According to r²SCAN+rVV10, the removal of one surface atom as GeO(g) on Ge(111), with one H on each top Ge atom, after adsorbing 0.8 O per nm² (1.25 nm² cell) (remark: not checked against measurements; an upper bound) has a removal energy (at the easiest site found, with any ligands taken from the surface) of 4.24 eV. At the r²SCAN+rVV10 level, the removal of one surface atom as SiF2(g) on initially clean Si(100)-p(2×2) with buckled dimers after adsorption of 13.5 F atoms per nm² (1.18 nm² cell) (remark: not checked against measurements; a rebuilt layer, which a real surface needn't reach; an upper bound) shows a removal energy (at the easiest site found, with any ligands taken from the surface) of 2.26 eV.